Computed values

One triplet O2 molecule in amorphous SiO2 (at one cell's bottleneck, in a ring of 7 Si and 7 O atoms, centred 2.25 Å from the nearest atom of the undisturbed glass, closest contact O to O 2.52 Å) was studied in PBE0-D3(BJ) on r²SCAN+rVV10 geometries (remark: not checked against measurements; a learned potential made the glass; the search can miss sites where the gas takes an electron or reacts), where its E_TS − E_gas for permeation (TS: highest point of the easiest path through the glass, gas: free-gas reference state) equals 0.63 eV and its energy barrier for diffusion along the easiest path through the glass (highest point minus lowest-energy site) equals 0.81 eV.
One Ne atom in amorphous Nb2O5 (at one cell's bottleneck, in a ring of 5 Nb and 5 O atoms, centred 2.02 Å from the nearest atom of the undisturbed glass, closest contact Ne to O 2.32 Å) was studied in PBE0-D3(BJ) on r²SCAN+rVV10 geometries (remark: not checked against measurements; a learned potential made the glass; the top is approximate, as no saddle converged), where its E_TS − E_gas for permeation (TS: highest point of the easiest path through the glass, gas: free-gas reference state) equals 1.21 eV and its energy barrier for diffusion along the easiest path through the glass (highest point minus lowest-energy site) equals 1.16 eV.